First-principles data

We ran optB86b-vdW on the V-Mo-W compound V2MoW [#47] (remark: doubtful: it includes the strain energy of another functional's geometry) and found that its excess enthalpy over a mechanical mixture of Cmmm VMo and Cmmm VW is 1.225 meV atom⁻¹.